DFT results

Task: estimate the r²SCAN ΔSCF on r²SCAN+rVV10 geometries result for an O atom (in C4H10AlO4; bonded to H and O; accepting an H bond from O, donating an H bond to O) of the adsorbed product of the step O-AlMe(OiPr)* + O3 → O-Al(OiPr)(CH2-OOOH)* (earlier: AlMe2(OiPr) monomer binds at O-H and loses Me as CH4) on (101) face of alpha-cristobalite SiO₂ carrying 4.9 hydroxyls per square nanometre as single silanols (surface concentration Γ = 0.61 nm⁻²) (remark: not checked against measurements; the product may have lower forms).
Answer: initial-state part of the O 1s shift (relative to O bonded to O in gaseous O3) -0.46 eV

Q: What does r²SCAN ΔSCF on r²SCAN+rVV10 geometries give for a surface O atom (bonded to 4 La; 0.7 Å below the adsorbate-free surface's top heavy atom) beside reacted MeOH (split into CH3O (on La) and H (on La and O)) on adsorbate-free hexagonal La₂O₃(0001) (surface concentration Γ = 0.83 nm⁻²) (remark: its lab check passed, but had no case like this; the substrate's O line converged slowly; other products may be lower)?
A: The initial-state part of the O 1s shift (relative to the substrate's own line) is -0.18 eV.